Computed values

| crystal | symmetry | case | method | remark | result |
|---|---|---|---|---|---|
| β-phase Si3N4 (0001) surface with areal densities of 6.0 NH2/nm² and 6.0 NH/nm² | - | band of the bend of CH bonded to two C and Ru (mixed with the C-C stretch of CH bonded to two C and Ru; the highest in wavenumber of 4 such; 2 modes per cell) at the reacting site after the step N-H* + RuCp2 → N-Ru(C5H5)* + CpH, supercell cross-section 1.5 nm² | DFT (PBEsol) | such values missed their lab check in r2SCAN+rVV10; the product may have lower forms | intensity-weighted harmonic frequency ΣI_iω_i/ΣI_i 1384 cm^-1 |
| GaN(10-10) with all Ga on-top sites singly occupied by NH2 and all N on-top sites by H | - | band of the rock of NH2 bonded to Ga (one mode per cell) at the reacting site after the step N-H* + SiMe3(NMe2) → N-SiMe3* + HNMe2, supercell cross-section 1.0 nm² | DFT (PBEsol) | another conformer than in r2SCAN+rVV10; the product may have lower forms | harmonic frequency ω 867 cm^-1 |
| hydroxylated (101) face of α-cristobalite SiO2 with 4.9 OH nm⁻² present as single silanols | - | band of the Si-O stretch of OH bonded to Si (mixed with the motion of the slab's own bonds; the lower in wavenumber of 2 such; one mode per cell) at the reacting site before the step Al-O-H* + Hf(NMe2)4 → Al-O-Hf(NMe2)3* + HNMe2 (earlier: AlMe3 monomer binds at O-H and loses Me as CH4, then H2O replaces the grafted group's Me with OH, releasing CH4 (twice)), supercell cross-section 1.6 nm² | r2SCAN+rVV10 | such values missed their lab check in r2SCAN+rVV10 | harmonic frequency ω 927 cm^-1 |
| H/Si(100)-(2×1) at 1 ML coverage (one H on each dimerized Si) | - | band of the antisymmetric Mo-O stretch of O bonded to Mo (one mode per cell) at the reacting site after the step Si-H* + MoO2Cl2 → Si-MoO2Cl* + HCl, supercell cross-section 1.2 nm² | DFT (PBEsol) | another conformer than in r2SCAN+rVV10; the product may have lower forms | harmonic frequency ω 964 cm^-1 |
| zinc-blende AlAs | F-43m | pair made of an arsenic vacancy and hydrogen in an interstitial position, charge 0, C2v symmetry, local vibrational mode: the 5th highest of 7, mostly of atoms other than the defect's H, in a phonon gap | DFT (r2SCAN) | its lab check passed, but had no case like this; the cell may be too small; may depend on the cell's size and k-points | harmonic frequency ω 290 cm^-1 |
| clean Ru(0001) surface | - | band of the Ru-O stretch of O bonded to Mo and Ru (the lower in wavenumber of 2 such; one mode per cell) at the reacting site before the step MoO2Cl* → MoO2* + Cl* (earlier: MoO2Cl2 dissociates at its bond to Cl), supercell cross-section 1.0 nm² | DFT (PBEsol) | such values missed their lab check in r2SCAN+rVV10 | harmonic frequency ω 400 cm^-1 |
| clean Mo(110) surface | - | band of the umbrella of CH3 bonded to C (2 modes per cell) at the reacting site after the step AlMe2(OiPr) → AlMe(OiPr)* + Me*, supercell cross-section 1.1 nm² | rev-vdW-DF2 | such values missed their lab check in r2SCAN+rVV10; the product may have lower forms | intensity-weighted harmonic frequency ΣI_iω_i/ΣI_i 1357 cm^-1 |
| wurtzite AlN | P63mc | C on N's site next to interstitial H, charge +4, C1 symmetry, local vibrational mode: the highest of 4, mainly a stretch of C-H | DFT (r2SCAN) | the structure may be metastable in r2SCAN | harmonic frequency ω 3180 cm^-1; harmonic frequency with the defect's H replaced by D 2333 cm^-1; ω_harm (¹²C → ¹³C at the defect's C) 3171 cm^-1 |